DFT results

## padmaite (PdBiSe)
PET-OMat-S (machine-learned potential) results
ΔHf: -0.35 eV/atom

## Zr2PbO2 (I4/mmm)
r2SCAN meta-GGA results
ΔHf: -2.29 eV/atom

## ordered W0.5Mo0.5S2 (Pc)
DFT-LDA results
remark: doubtful: it includes the strain energy of another functional's geometry
ΔHf: -1.07 eV/atom

## Hf2ZrTiTe8 (C2/m)
N12 results
remark: doubtful: it includes the strain energy of another functional's geometry
ΔHf: -0.76 eV/atom

## Ni4TiSi3 (Cmm2)
r2SCAN meta-GGA results
ΔHf: -0.40 eV/atom

## Hf7TiCo4Au4 (Cm)
DFT (PBEsol) results
ΔHf: -0.47 eV/atom

## Co4Zn4Sn2SiGe (Imm2)
r2SCAN meta-GGA results
ΔHf: 0.01 eV/atom

## HfAuIn (I4/mmm)
SOGGA results
remark: doubtful: it includes the strain energy of another functional's geometry
ΔHf: -0.36 eV/atom

## Nb8Co (I4/mmm)
PET-OMat-S (machine-learned potential) results
ΔHf: -0.01 eV/atom

## LiInSi2O6 (C2/c)
r2SCAN+D4 results
remark: doubtful: it includes the strain energy of another functional's geometry
ΔHf: -2.73 eV/atom

## MgAg3Ga3 (R-3)
r2SCAN+D3(BJ) results
ΔHf: -0.01 eV/atom

## ordered PtS1.5Se0.5 (Cm), ultrathin sheet, 1L
r2SCAN+D3(BJ)+SOC results
ΔHf: -0.40 eV/atom

## Na2HfI6 (R-3)
r2SCAN+D3(BJ) results
ΔHf: -1.50 eV/atom

## ordered TiSi0.5Ge1.5 (C2)
DFT (PBEsol) results
ΔHf: -0.55 eV/atom

## Y3CBi (P63/mmc)
r2SCAN+SOC results
ΔHf: -0.67 eV/atom

## Fe2Rh6B (Fm-3m)
r2SCAN meta-GGA results
ΔHf: -0.18 eV/atom